hydrogen transfer from adsorbed SiH₂CH₃ to the Si-terminated TiSi(210) surface (b < c < a setting) to form adsorbed SiHCH₃
functional: rev-vdW-DF2
remark: this method missed its lab check
intrinsic activation energy of the surface step, from the adsorbed reactant: 0.26 eV

substitutional H on the Se site in freestanding 2H-MoSe₂ monolayer
functional: hybrid DFT (HSE06)
remark: not checked against measurements
formation enthalpy of the neutral defect with respect to H₂(g) and Se(s): 2.37 eV